Simulation summary

When monoclinic SnMgN (space group C2/m) is calculated with r²SCAN+rVV10, the states at the Fermi level is 0.17 per eV per atom. We ran r²SCAN on Sr6Pt2In (space group Immm) and found that its states at the Fermi level is 0.59 per eV per atom.